DFT results

Cd₂Cl₃Br [P3m1] / PBEsol+D3(BJ) / calculated max. energy gap near EF 2.948 eV / calculated highest occupied to lowest unoccupied eigenvalue gap 2.948 eV
CuPt-ordered GaAlAs2 [R3m] / MACE-MPA-0 (machine-learned potential) / volume 24 Å^3/atom
HfO2, (001) film, about 8 Å thick / HSE / ionization potential 8.3 eV
CuPt [P4/mmm], neutral H at an interstitial site, 24-atom cell / GGA-PBE / largest host-atom relaxation distance 0.139 Å